Compound  Space group  Method  Remark  Result
Nb4Ru  Fmmm  PET-OMat-S (machine-learned potential)  without LO-TO splitting  top optical phonon 212 cm⁻¹
orthorhombic SrPdMnGe$_2$  F222  HSE06  -  net moment 0.8 μB per atom